First-principles data

According to r²SCAN, a neutral H interstitial in Ba2Pd6AlB in C2/m (30-atom cell) has a density of states within about 0.4 eV of the Fermi level of 0.372 states/eV per atom.
According to HSE, the (100) surface of HfPt8 in I4/mmm (12.6 Å film) (remark: doubtful: it includes the strain energy of another functional's geometry) has a surface energy of 2.26 J/m2.
At the GGA-PBEsol level, trigonal PbZr2SrBa2O9 in P-3m1, #164 shows a mean electron effective mass of 0.65 m_e.
According to r²SCAN, Ir2Pd2CoNi3Si4 in Fmm2 has a density of 10.60 g/cm³, a mean distance to the nearest neighbour of 2.303 Å, a lattice constant a of 6.971 Å, a lattice constant b of 7.021 Å, a lattice constant c of 12.09 Å and a mean distance from Ni to its 8 nearest neighbours of 2.393 Å.
According to DFT-LDA, a (10-10) film of La6GaSn2 (about 7 Å thick (on the ordered crystal's own axes), with Ce for the outermost La) has a net magnetic moment of 0.28 μB/atom.
At the r²SCAN level, an Al substitutional on Mg (next to 4 Ir and 10 Mg) in trigonal AgIr2Mg6 in P-3m1, #164 (on 1 of 24 sublattice sites) shows a substitution energy of -0.30 eV.
At the r²SCAN+SOC level, a neutral Hf-site vacancy (next to 8 Hf and 4 In) in tetragonal AlInHf6 in P4/mmm, #123 (32-atom supercell, elemental reference states) (remark: doubtful: it includes the strain energy of another functional's geometry) shows a formation energy of 2.08 eV.
At the MACE-MPA-0 (machine-learned potential) level, CsKCuBrCl6 in I-4m2 shows a highest zone-centre vibration of the computed cell of 346.4 cm⁻¹.